Simulation summary

Task: estimate the HISS result for Ir on Ga's site in beta-Ga2O3 (C2/m) (on the Ga site with 6 O neighbours at a mean 2.00 Å, net spin 1 μB at charge +1 and 0 μB at charge 0) (remark: such values missed their lab check).
Answer: spectral width of the emission at T = 0 K (e⁻ capture, initial q = +1) 0.55 eV

Q: What does BEEF-vdW on rev-vdW-DF2 geometries give for an ordered monolayer of the aminosilane C16H37NSi (O-H* + R-SiMe2(NMe2) → O-SiMe2R* + HNMe2, R = dodecyl) on Si(111), with one OH on each top Si atom (molecules packed at 3.13 per nm², 2 to a cell) (remark: not checked against measurements; includes a rearrangement of the surface)?
A: The energy change per molecule on reaction of the gas with the uncoated surface (negative if energy is released) is -0.90 eV.

Task: estimate the binary-encounter-Bethe (BEB) theory on G0W0 levels//ωB97X-D3(BJ) result for gaseous AsCl2(hmds) (name: (bis(trimethylsilyl)amino)dichloroarsine) (remark: not checked against measurements).
Answer: total electron ionization cross section at 10 eV 0.0842 Å², total electron ionization cross section at 12 eV 1.21 Å², total electron ionization cross section at 15 eV 5.52 Å², total electron ionization cross section at 20 eV 15.0 Å², total electron ionization cross section at 30 eV 27.8 Å² and total electron ionization cross section at 50 eV 37.3 Å²

Q: What does r2SCAN+rVV10 give for the reaction OH(surface) + HCl(g) → Cl(surface) + H2O(g) on reconstructed hydroxylated tetragonal SrTiO3(001) with SrO termination, μ2-OH bridging two Sr plus lattice OH, after substitution of 3.3 OH/nm² by Cl (in-plane supercell area: 1.21 nm2) (remark: not checked against measurements)?
A: The average ΔE of reaction over the coverage range from zero to the present coverage is -0.97 eV and the mean reaction energy between 1.7 nm⁻² and this coverage is -0.86 eV.

Q: What does r2SCAN ΔSCF give for a Ga atom (neighbours O at 1.83, 1.84 and 1.91 Å; H at 1.55 Å; nearest metal Ga at 2.98 Å; 1.55 Å from the defect) at interstitial H (charge -1; as H on metal; nearest metals Ga at 1.6 Å, Zn at 2.2 Å, Zn at 2.8 Å, Ga at 2.9 Å and Ga at 3.0 Å) in amorphous ternary oxide containing gallium and zinc in a mole ratio of 5 to 1 (remark: not checked against measurements; a learned potential made the glass; usually not the lowest form at this charge; without the cell's charged background, about 0.2 eV higher per unit of positive charge)?
A: The ΔBE(Ga 2p) relative to the Ga mean in the defect-free film is -0.04 eV.

Task: estimate the r2SCAN+rVV10 result for (Ti_Mg)_2(Li_Mg)_4 in rock-salt MgO, 16-f.u. cell (most stable configuration found, cell and ions fully relaxed, C2/m symmetry) (remark: not checked against measurements).
Answer: greatest distance of any O atom from its ideal site 0.16 angstrom

Task: estimate the PBE0-D3(BJ)//ωB97X-D3(BJ) result for the gas-phase abstraction Ir(Me-amd)(CO)2 + NH2 → Ir(CH3NC(CH3)NCH2)(CO)2 + NH3 (Me-amd: N,N'-dimethylacetamidinate) (remark: the same calculation in ωB97M-V missed its lab check on activation energies).
Answer: 298 K activation enthalpy for the doublet channel measured from the separated-reactant asymptote -30.1 kJ/mol

Task: estimate the HSE06 result for Ga on Al's site next to Zn on Al's site in alpha-Al2O3 (R-3c) (charge +1, spin 1, about C1 symmetry, nucleus: Ga with 6 O at 1.88 to 2.08 Å, part of the defect, 4.92 Å from the atom with the most spin) (remark: HSE06, which gave the structure, may spread the hole too far; the isotropic part lacks core polarization).
Answer: ⁶⁹Ga isotropic hyperfine coupling -14.8 MHz and axial hyperfine coupling constant b of ⁶⁹Ga (with A∥ = a + 2b) 0.55 MHz